We ran r2SCAN+rVV10 on LiAgAt2 [P3m1, #156] and found that its hole eff. mass (ab plane) is 0.75 mₑ and its hole mass parallel to the c-axis is 4.7 mₑ.
When Tl2YGaCl6 [R-3, #148] is calculated with r2SCAN+rVV10, the hole eff. mass (ab plane) is 1.4 mₑ and the hole mass parallel to the c-axis is 2.8 mₑ.
When C10H9Cl2NO3 [P-1, #2] is calculated with r2SCAN+rVV10, the a-axis hole mass mh,a is 3.7 mₑ.
We ran r2SCAN+U+rVV10 on Mn(SO4)2·2H2O [P-1, #2] and found that its hole effective mass at 3° from the a axis is 3.7 mₑ and its hole effective mass mh* at 14° from the (001) normal is 34 mₑ.
We ran r2SCAN+rVV10 on OsOCl2 [Immm, #71] and found that its b-axis hole effective mass is 0.13 mₑ, its a-axis hole mass mh,a is 10 mₑ and its hole mass parallel to the c-axis is 28 mₑ.
We ran r²SCAN on Ba2TiOF6 [Cc, #9] and found that its hole mass parallel to the c-axis is 0.66 mₑ.
We ran r²SCAN on KHF2 [R-3m, #166] and found that its hole eff. mass (ab plane) is 17 mₑ and its hole mass parallel to the c-axis is 4.2 mₑ.
When Tl3Bi2CrS6 [C2/m, #12] is calculated with r2SCAN+rVV10, the hole effective mass mh* at 3° from the (001) normal is 0.57 mₑ, the b-axis hole effective mass is 0.84 mₑ and the hole effective mass at 3° from the a axis is 0.88 mₑ.